Computed values

With PBEsol+DMFT, we obtain for Fe3 V1 Zr2 (R-3m) a max. long-lived d moment (PM state) of 0.790 Bohr magnetons and a maximum instantaneous local moment of a d shell of 1.982 Bohr magnetons. With DFT (PBEsol), we obtain for ordered Al0.5Ga0.5SbO4 (P2) an atomic volume of 10.4 Å³ per atom. With DFT (PBEsol), we obtain for B1 K2 Na1 P2 (C2/m) a bulk modulus B of 22 GPa. Calculations on the point defect O_N in ordered Sc1.5Al0.5N (P63/mmc) (site fraction 1/16) with DFT (PBEsol) yield a density of states within about 0.4 eV of the Fermi energy of 0.379 states/eV per atom. With optPBE-vdW, we obtain for C substituting for Se in wurtzite ZnSe (P63mc) (1 in 18) (remark: doubtful) a substitution energy E_sub of 5.42 eV. With DFT-LDA, we obtain for a neutral Mg-on-In antisite in MgIr2In (Fm-3m) (32-atom cell, from the pure elements) (remark: doubtful: it includes the strain energy of another functional's geometry) a defect formation enthalpy ΔH_f of 0.07 eV. With DFT-LDA, we obtain for Al4 Ir2 Ni1 Pt1 (P4mm) a computed energy gap of 0.00 eV. Calculations on the point defect Mn_Cu in lautite (CuAsS) (Pnma) (site fraction 1/8) with DFT (PBEsol) yield a substitution energy E_sub of 0.58 eV. Calculations on Pb3Hg3SeTe2S3 (Cm) with DFT (PBEsol) yield a formation energy of -0.19 eV/atom. Calculations on the (101) surface plane of Co4 Fe5 Ni1 (P4/m) (10.3 Å thick film) with HSEsol yield a work function of 4.17 eV. With r2SCAN meta-GGA, we obtain for the (110) surface plane of Li1 Se2 Tl1 (I-42d) (4.2 Å thick film) an EA of 4.35 eV. Calculations on a two-dimensional (2D) nanosheet of As2 O1 S2 (P1) (2 layers thick) with DFT-LDA yield an ionisation energy of 5.51 eV. Calculations on the point defect Au_Y (site 1 of 3) in monoclinic Y2O3 (C2/m) (16.7% Au doping) with MVS (remark: doubtful: the cells may differ in a second way, such as a distortion that only some of them made, so their differences needn't come from the stated change) yield a computed largest gap near E_F of 2.665 eV and a computed E_LUMO − E_HOMO of 2.665 eV. Measurements on undoped Y2O3 (Ia-3) find a band gap of 5.6 eV (approximate). Calculations on the point defect La_Sr in Au1 Ge3 Sr2 Zn4 (C222) (site fraction 1/6) with HSE06 hybrid DFT yield a density of states within about 0.4 eV of the Fermi energy of 0.247 states/eV per atom. Calculations on a (010) film of MnB4 (about 11 Å thick, with Al for the outermost B) with PBEsol+DMFT yield a max. long-lived d moment (PM state) of 0.395 Bohr magnetons, a maximum instantaneous local moment of a d shell of 1.847 Bohr magnetons and a quasiparticle mass enhancement 1/Z of 1.409. Calculations on the (111) surface plane of Cu3 Si1 (Pm-3m) (10.4 Å thick film) with HSE06 hybrid DFT (remark: doubtful: it includes the strain energy of another functional's geometry) yield a γ_surf of 1.05 J m⁻². With HSE03, we obtain for ordered InP0.5As0.5 (P3m1) a computed largest gap near E_F of 0.733 eV and a computed E_LUMO − E_HOMO of 0.733 eV. Calculations on the (10-10) surface plane of Pd5 Sn1 (R32) (8.3 Å thick film) with HSE06 hybrid DFT (remark: doubtful) yield a density of states within about 0.2 eV of the Fermi energy of 0.497 states/eV per atom. With DFT-LDA, we obtain for the (101) surface plane of Cl4 K2 O2 Os1 (I4/mmm) (21.7 Å thick film) an ionisation energy of 6.04 eV. With SCAN+rVV10, we obtain for the (110) surface plane of Ag2 La1 Y1 (P4/mmm) (10.3 Å thick film) (remark: doubtful: it includes the strain energy of another functional's geometry) a γ_surf of 1.06 J m⁻². With HSE06 hybrid DFT, we obtain for the point defect S_O (site 1 of 3) in thortveitite-type Ca2As2O7 (site fraction 1/21) (remark: doubtful: the cell's symmetry or starting geometry may have kept it from a lower structure) a computed largest gap near E_F of 3.777 eV and a computed E_LUMO − E_HOMO of 3.777 eV. Calculations on the point defect Ag_Tl (site 2 of 2) in Au1 Sb1 Tl1 (Pna21) (site fraction 1/8) with r2SCAN meta-GGA yield an a of 6.642 Å, a unit cell dimension b of 14.58 Å, a c-axis lattice parameter of 6.532 Å, an average bond length at the dopant site (4 nearest neighbors) of 2.886 Å and a volume change per atom of -1.660 %. With PBEsol+D3(BJ), we obtain for the (110) surface plane of As1 B2 P1 (I-42d) (6.6 Å thick film) (remark: doubtful: it includes the strain energy of another functional's geometry) a γ_surf of 2.37 J m⁻². With DFT (PBEsol), we obtain for the (100) surface plane of Co2 Sn1 Zr2 (Cmmm) (3.9 Å thick film) a γ_surf of 1.92 J m⁻².